PBE0-D3(BJ)//ωB97X-D3(BJ) run on gaseous CuI, name: copper monoiodide (remark: not checked against measurements; probably a little low, as the bonds to iodine come out too short) finished: VEA = 1.36 eV, anion VDE = 1.53 eV